Computed values

Within r2SCAN+U, Ca15Cu16CoO32 (C2/m) is found to have an energy of formation of -1.97 eV per atom.
Within r2SCAN, SrMg₄Pd intermetallic (Cmcm) is found to have an energy of formation of -0.28 eV per atom.
Zn₃TeS₂ (Cc) was studied in r2SCAN, where its energy of formation equals -0.80 eV per atom.
the titanium niobium carbide Ti₂NbC₃ (P3̄m1) was studied in r2SCAN, where its energy of formation equals -0.89 eV per atom.
Within HSE06, Ba₁₆HfZr₃Ti₁₂O₄₈ (I4mm) is found to have an energy of formation of -3.27 eV per atom.
Within r2SCANh, Cu₂₄P₈OSe₁₆S₁₅ (P1) is found to have an energy of formation of -0.34 eV per atom.
Within r2SCAN+rVV10, LaCuCdAs2 (P3m1) is found to have an energy of formation of -0.80 eV per atom.
Ca2LaSnN (P4/mmm) was studied in r2SCAN, where its energy of formation equals -1.16 eV per atom.
Within HSE06, GaGeSe (R-3m) is found to have an energy of formation of -0.46 eV per atom.
InGa(BO3)2 (R-3) was studied in r2SCAN, where its energy of formation equals -2.32 eV per atom.
Lu₂OsIr₃ intermetallic (P6₃/mmc) was studied in r2SCAN, where its energy of formation equals -0.78 eV per atom.
Nb₃AuZn intermetallic (P2₁3) was studied in r2SCAN, where its energy of formation equals -0.13 eV per atom.
Li₂MnGeO₄ (Pmn2₁) was studied in r2SCAN+U, where its energy of formation equals -2.18 eV per atom.
Within r2SCAN+rVV10, the cesium samarium telluride CsSm₅Te₈ (C2/m) is found to have an energy of formation of -1.67 eV per atom.
alpha-Ti₂Se was studied in r2SCAN+rVV10, where its energy of formation equals -0.96 eV per atom.
RaAg₂GeS₄ (I4̄2m) was studied in r2SCAN, where its energy of formation equals -0.91 eV per atom.
Within r2SCAN, suolunite (Ca₂Si₂O₅(OH)₂·H₂O) (Fdd2) is found to have an energy of formation of -2.44 eV per atom.
In16Nb15WO48 (P1) was studied in r2SCAN+rVV10, where its energy of formation equals -2.27 eV per atom.
Within r2SCAN+rVV10, the lanthanum iron boride LaFeB (P4/nmm) is found to have an energy of formation of -0.22 eV per atom.
Cu₄Al₄MoO₄(SO₄)₇ (Cm) was studied in r2SCANh, where its energy of formation equals -1.77 eV per atom.
Within r2SCAN+rVV10, the lithium barium tin telluride Li₂BaSnTe₄ (I4̄2m) is found to have an energy of formation of -1.06 eV per atom.
Within r2SCAN, the strontium tin oxide Sr₂Sn₃O₈ (C2/m) is found to have an energy of formation of -2.32 eV per atom.
HAsO2 (Pna21) was studied in HSE06, where its energy of formation equals -1.14 eV per atom.
SrLaMgNbO₆ (Pc) (without spin polarization) was studied in r2SCAN, where its energy of formation equals -3.33 eV per atom.
Ag13Zn2 (C2/m) was studied in r2SCAN+rVV10, where its energy of formation equals -0.01 eV per atom.
Within PBEsol, Rh5Si3 (Pbam) is found to have an energy of formation of -0.81 eV per atom.
Within r2SCAN, CuHgF5 (C2/m) is found to have an energy of formation of -1.63 eV per atom.
Within r2SCAN, the uranium rhenium boride UReB₃ (P6₃/mmc) is found to have an energy of formation of -0.58 eV per atom.
Within r2SCAN, TcRu intermetallic (P6̄m2) is found to have an energy of formation of -0.07 eV per atom.
the rubidium erbium sulfide RbErS₂ (R3̄m) was studied in r2SCAN+rVV10, where its energy of formation equals -2.18 eV per atom.
Within r2SCAN, the hafnium zirconium nitride HfZr₅N₃ (Cmmm) is found to have an energy of formation of -1.38 eV per atom.
Within r2SCAN+rVV10, the lead yttrium telluride PbY₂Te₄ (C2/m) is found to have an energy of formation of -1.32 eV per atom.